Ni2InGe (P21/m); DFT (r2SCAN); unscreened intraband plasma energy: 6.14 eV; smallest principal value of unscreened ħω_p: 4.96 eV; energy of the lowest plasmon mode: 14.54 eV; −ε′/ε″ (633 nm): 0.40; opaque-surface solar absorptance α_sol: 37 %; daylight transmission at 10 nm thickness: 32 %
Hf6IrSe2 (P-62m); DFT (r2SCAN); unscreened intraband plasma energy: 3.55 eV; smallest principal value of unscreened ħω_p: 1.81 eV; energy of the lowest plasmon mode: 20.13 eV; −ε′/ε″ (633 nm): 0.14; opaque-surface solar absorptance α_sol: 40 %; daylight transmission at 10 nm thickness: 20 %
MgNi5Zn4 (P4/mmm); DFT (r2SCAN); unscreened intraband plasma energy: 5.63 eV; smallest principal value of unscreened ħω_p: 5.46 eV; energy of the lowest plasmon mode: 14.23 eV; −ε′/ε″ (633 nm): 0.59; opaque-surface solar absorptance α_sol: 37 %; daylight transmission at 10 nm thickness: 36 %
BaCa3Rh (Imm2); DFT (r2SCAN); unscreened intraband plasma energy: 1.91 eV; smallest principal value of unscreened ħω_p: 1.84 eV; energy of the lowest plasmon mode: 8.74 eV; −ε′/ε″ (633 nm): 0.40; opaque-surface solar absorptance α_sol: 43 %; daylight transmission at 10 nm thickness: 45 %
Hf2Zr7 (P-62m); DFT (r2SCAN); unscreened intraband plasma energy: 2.90 eV; smallest principal value of unscreened ħω_p: 2.79 eV; energy of the lowest plasmon mode: 16.38 eV; −ε′/ε″ (633 nm): 0.02; opaque-surface solar absorptance α_sol: 38 %; daylight transmission at 10 nm thickness: 17 %
YSc2Fe (P4/mmm); DFT (r2SCAN); unscreened intraband plasma energy: 3.68 eV; smallest principal value of unscreened ħω_p: 2.99 eV; energy of the lowest plasmon mode: 12.60 eV; −ε′/ε″ (633 nm): 0.16; opaque-surface solar absorptance α_sol: 44 %; daylight transmission at 10 nm thickness: 31 %
Fe3Ni3Rh2 (Pmmm); DFT (r2SCAN); unscreened intraband plasma energy: 5.69 eV; smallest principal value of unscreened ħω_p: 5.56 eV; −ε′/ε″ (633 nm): 0.14; opaque-surface solar absorptance α_sol: 34 %; daylight transmission at 10 nm thickness: 14 %; spectral extent of optical hyperbolicity: 0.00 eV
SrCu4P2 (R-3m); DFT (r2SCAN); unscreened intraband plasma energy: 2.94 eV; smallest principal value of unscreened ħω_p: 2.59 eV; energy of the lowest plasmon mode: 15.29 eV; opaque-surface solar absorptance α_sol: 57 %; daylight transmission at 10 nm thickness: 28 %; spectral extent of optical hyperbolicity: 0.00 eV
ScHfRhGa (P4mm); DFT (r2SCAN); unscreened intraband plasma energy: 4.26 eV; smallest principal value of unscreened ħω_p: 4.17 eV; energy of the lowest plasmon mode: 14.86 eV; opaque-surface solar absorptance α_sol: 44 %; daylight transmission at 10 nm thickness: 25 %; spectral extent of optical hyperbolicity: 0.00 eV
Er3Pt2Ga9 (Immm); DFT (r2SCAN); unscreened intraband plasma energy: 4.14 eV; smallest principal value of unscreened ħω_p: 2.83 eV; energy of the lowest plasmon mode: 14.95 eV; opaque-surface solar absorptance α_sol: 42 %; daylight transmission at 10 nm thickness: 18 %; spectral extent of optical hyperbolicity: 0.03 eV
CuAu4Al (Cmmm); DFT (r2SCAN); unscreened intraband plasma energy: 7.62 eV; smallest principal value of unscreened ħω_p: 7.14 eV; −ε′/ε″ (633 nm): 2.5; opaque-surface solar absorptance α_sol: 19 %; daylight transmission at 10 nm thickness: 40 %; spectral extent of optical hyperbolicity: 0.00 eV
LaPdP (P-6m2); DFT (r2SCAN); unscreened intraband plasma energy: 2.12 eV; smallest principal value of unscreened ħω_p: 1.76 eV; energy of the lowest plasmon mode: 13.94 eV; opaque-surface solar absorptance α_sol: 57 %; daylight transmission at 10 nm thickness: 27 %; spectral extent of optical hyperbolicity: 0.00 eV
BaPt3Ga4 (P4/mmm); DFT (r2SCAN); unscreened intraband plasma energy: 5.32 eV; smallest principal value of unscreened ħω_p: 3.61 eV; energy of the lowest plasmon mode: 12.64 eV; −ε′/ε″ (633 nm): 0.52; opaque-surface solar absorptance α_sol: 33 %; daylight transmission at 10 nm thickness: 29 %
RhPd3B2 (C2/m); DFT (r2SCAN); unscreened intraband plasma energy: 4.39 eV; smallest principal value of unscreened ħω_p: 3.79 eV; −ε′/ε″ (633 nm): 0.04; opaque-surface solar absorptance α_sol: 43 %; daylight transmission at 10 nm thickness: 28 %; spectral extent of optical hyperbolicity: 0.00 eV
TiPd4Cu (C2/m); DFT (r2SCAN); unscreened intraband plasma energy: 4.16 eV; smallest principal value of unscreened ħω_p: 3.46 eV; energy of the lowest plasmon mode: 8.57 eV; opaque-surface solar absorptance α_sol: 38 %; daylight transmission at 10 nm thickness: 12 %; spectral extent of optical hyperbolicity: 0.00 eV
Y2PtGe2 (P4/mbm); DFT (r2SCAN); unscreened intraband plasma energy: 2.48 eV; smallest principal value of unscreened ħω_p: 2.35 eV; energy of the lowest plasmon mode: 15.06 eV; opaque-surface solar absorptance α_sol: 51 %; daylight transmission at 10 nm thickness: 24 %; spectral extent of optical hyperbolicity: 0.00 eV
BaAg2BS4 (I-42m); DFT (r2SCAN); unscreened intraband plasma energy: 2.27 eV; smallest principal value of unscreened ħω_p: 2.20 eV; energy of the lowest plasmon mode: 14.57 eV; opaque-surface solar absorptance α_sol: 75 %; daylight transmission at 10 nm thickness: 91 %; spectral extent of optical hyperbolicity: 0.00 eV
Y3In3Al2 (Cmcm); DFT (r2SCAN); unscreened intraband plasma energy: 2.64 eV; smallest principal value of unscreened ħω_p: 2.40 eV; energy of the lowest plasmon mode: 12.86 eV; opaque-surface solar absorptance α_sol: 45 %; daylight transmission at 10 nm thickness: 26 %; spectral extent of optical hyperbolicity: 0.00 eV
Sc6Pd5Al (Cmmm); DFT (r2SCAN); unscreened intraband plasma energy: 4.55 eV; smallest principal value of unscreened ħω_p: 4.23 eV; energy of the lowest plasmon mode: 12.37 eV; −ε′/ε″ (633 nm): 0.48; opaque-surface solar absorptance α_sol: 41 %; daylight transmission at 10 nm thickness: 50 %
LaMgRu (C2/m); DFT (r2SCAN); unscreened intraband plasma energy: 3.09 eV; smallest principal value of unscreened ħω_p: 2.40 eV; energy of the lowest plasmon mode: 13.19 eV; −ε′/ε″ (633 nm): 0.14; opaque-surface solar absorptance α_sol: 43 %; daylight transmission at 10 nm thickness: 23 %
Pd4PtZn5 (P4/mmm); DFT (r2SCAN); unscreened intraband plasma energy: 7.17 eV; smallest principal value of unscreened ħω_p: 6.38 eV; −ε′/ε″ (633 nm): 0.53; opaque-surface solar absorptance α_sol: 33 %; daylight transmission at 10 nm thickness: 36 %; spectral extent of optical hyperbolicity: 0.00 eV
Sr2Pt3Zn6 (P-62m); DFT (r2SCAN); unscreened intraband plasma energy: 5.07 eV; smallest principal value of unscreened ħω_p: 4.85 eV; energy of the lowest plasmon mode: 6.79 eV; −ε′/ε″ (633 nm): 0.76; opaque-surface solar absorptance α_sol: 32 %; daylight transmission at 10 nm thickness: 29 %
BaMgIn2Al (I-4m2); DFT (r2SCAN); unscreened intraband plasma energy: 3.87 eV; smallest principal value of unscreened ħω_p: 2.58 eV; energy of the lowest plasmon mode: 10.81 eV; −ε′/ε″ (633 nm): 0.01; opaque-surface solar absorptance α_sol: 43 %; daylight transmission at 10 nm thickness: 20 %
LiBaTl4 (Cmcm); DFT (r2SCAN); unscreened intraband plasma energy: 4.24 eV; smallest principal value of unscreened ħω_p: 3.76 eV; energy of the lowest plasmon mode: 9.78 eV; −ε′/ε″ (633 nm): 1.1; opaque-surface solar absorptance α_sol: 26 %; daylight transmission at 10 nm thickness: 29 %
Cu6GaSn (Pmm2); DFT (r2SCAN); unscreened intraband plasma energy: 7.91 eV; smallest principal value of unscreened ħω_p: 7.50 eV; energy of the lowest plasmon mode: 14.81 eV; −ε′/ε″ (633 nm): 1.6; opaque-surface solar absorptance α_sol: 25 %; daylight transmission at 10 nm thickness: 48 %
SrPtGa6 (P4/mmm); DFT (r2SCAN); unscreened intraband plasma energy: 5.38 eV; smallest principal value of unscreened ħω_p: 3.65 eV; energy of the lowest plasmon mode: 13.68 eV; −ε′/ε″ (633 nm): 0.27; opaque-surface solar absorptance α_sol: 36 %; daylight transmission at 10 nm thickness: 25 %
Fe4Rh (C2/m); DFT (r2SCAN); unscreened intraband plasma energy: 5.76 eV; smallest principal value of unscreened ħω_p: 5.67 eV; energy of the lowest plasmon mode: 8.85 eV; −ε′/ε″ (633 nm): 0.22; opaque-surface solar absorptance α_sol: 36 %; daylight transmission at 10 nm thickness: 23 %
La8RuZn2 (C2/m); DFT (r2SCAN); unscreened intraband plasma energy: 2.44 eV; smallest principal value of unscreened ħω_p: 2.30 eV; energy of the lowest plasmon mode: 10.75 eV; −ε′/ε″ (633 nm): 0.41; opaque-surface solar absorptance α_sol: 34 %; daylight transmission at 10 nm thickness: 22 %
Sc3Ir2PdSn3 (P-62m); DFT (r2SCAN); unscreened intraband plasma energy: 2.35 eV; smallest principal value of unscreened ħω_p: 1.43 eV; energy of the lowest plasmon mode: 13.36 eV; opaque-surface solar absorptance α_sol: 48 %; daylight transmission at 10 nm thickness: 24 %; spectral extent of optical hyperbolicity: 0.00 eV
Sr2CaPd4Bi3 (P-4m2); r2SCAN+rVV10; unscreened intraband plasma energy: 3.19 eV; smallest principal value of unscreened ħω_p: 2.47 eV; energy of the lowest plasmon mode: 11.17 eV; −ε′/ε″ (633 nm): 0.03; opaque-surface solar absorptance α_sol: 50 %; daylight transmission at 10 nm thickness: 43 %
Y5TaN6 (C2/m); DFT (r2SCAN); unscreened intraband plasma energy: 4.71 eV; smallest principal value of unscreened ħω_p: 4.61 eV; energy of the lowest plasmon mode: 1.97 eV; spectral width of the transmission window above the plasmon: 0.68 eV; −ε′/ε″ (633 nm): 0.07; opaque-surface solar absorptance α_sol: 48 %
MgPd6As2 (C2/m); DFT (r2SCAN); unscreened intraband plasma energy: 4.55 eV; smallest principal value of unscreened ħω_p: 4.05 eV; energy of the lowest plasmon mode: 15.52 eV; −ε′/ε″ (633 nm): 0.45; opaque-surface solar absorptance α_sol: 37 %; daylight transmission at 10 nm thickness: 30 %